DFT results

Task: estimate the a fit to the RPA's screening (on r2SCAN's bands) result for BaZrTe3 (Pnma).
Answer: inverse range of the screening 1.17 Å⁻¹

Q: What does a fit to the RPA's screening (on r2SCAN's bands) give for Be₄CdTe₅ (I4̄m2, tetragonal)?
A: The inverse range of the screening is 1.20 Å⁻¹.

Q: What does a fit to the RPA's screening (on r2SCAN's bands) give for BBeLiO₃ (P1̄, triclinic)?
A: The inverse range of the screening is 1.47 Å⁻¹.

Q: What does a fit to the RPA's screening (on r2SCAN's bands) give for ordered AgInTe₁.₅S₀.₅ (C2, monoclinic)?
A: The inverse range of the screening is 1.16 Å⁻¹.